First-principles data

Within DFT (LDA), C10H12O8 [P-1] (at 6 GPa) is found to have an electron effective mass of 3.54 electron masses.

MnGa4 [#229] (shear strain of +3% between the [110] and [001] directions) was studied in rVV10 (remark: not the ground state), where its magnetic moment equals 0.13 μB per atom.